DFT results

r2SCAN gives CeCuSn (P63/mmc) an unscreened Drude plasma frequency ħω_p of 1.63 eV, a lowest bare plasma energy over all polarisations of 1.03 eV, an energy of the lowest plasmon mode of 12.71 eV, a solar absorptance at zero transmittance of 50 %, a daylight transmittance of a 10 nm film of 34 % and a spectral width of the indefinite-permittivity range of 0.00 eV.
r²SCAN+U gives BaEu2CoO5 (Immm, orthorhombic) an unscreened Drude plasma frequency ħω_p of 0.77 eV, a lowest bare plasma energy over all polarisations of 0.53 eV, an energy of the lowest plasmon mode of 1.22 eV, a spectral width of the transmission window above the plasmon of 0.00 eV, a solar absorptance at zero transmittance of 85 % and a daylight transmittance of a 10 nm film of 88 %.
r2SCAN predicts that YbIr2 (Fd-3m) has an unscreened Drude plasma frequency ħω_p of 2.83 eV, a lowest bare plasma energy over all polarisations of 2.62 eV, an energy of the lowest plasmon mode of 7.71 eV, a plasmonic figure of merit −ε′/ε″ at 633 nm of 0.34, a solar absorptance at zero transmittance of 32 % and a daylight transmittance of a 10 nm film of 12 %.